Al$_{6}$Si$_{5}$ (R-3c, #167), ε$_{biax}$ = -0.8% in the (0001) plane | HSE06 | length of lattice vector a 11.19 Å | unit cell dimension c 11.52 Å | density ρ 2.410 g/cc | average nearest-neighbour interatomic distance 2.450 Å | minimum distance from Si to its nearest neighbors 2.369 Å | longest center-to-vertex distance in the Si coordination polyhedron 2.589 Å
Y$_{2}$CoRu$_{3}$P$_{4}$ (C222, #21) | r2SCAN | length of lattice vector a 5.600 Å | lattice parameter b 9.608 Å | unit cell dimension c 5.598 Å | density ρ 7.320 g/cc | average nearest-neighbour interatomic distance 2.448 Å | minimum distance from Co to its nearest neighbors 2.291 Å